Simulation summary

a shorted NbN/Hf₀.₅Zr₀.₅O₂/NbN ferroelectric capacitor (Pca21 film, all layers (001)-oriented) (8 cation planes thick, ordered alloy, rock-salt NbN strained to fit the film, abrupt single-domain model, polarization counted from cubic fluorite, at the interface that the polarization points away from) was studied in r2SCAN+rVV10 (remark: not checked against measurements; the electrode is strained by up to 6.6%; the film became distorted at an interface; the film reconstructed here), where its density of atomic contacts across the interface between film-side O and electrode-side Nb equals 9.5 per nm², its smallest interatomic separation between film-side O and electrode-side Nb equals 2.06 Å, its average O(film)–Nb(electrode) bond length equals 2.10 Å, its density of atomic contacts across the interface between film-side Zr and electrode-side N equals 1.9 per nm², its smallest interatomic separation between film-side Zr and electrode-side N equals 2.28 Å and its average Zr(film)–N(electrode) bond length equals 2.28 Å.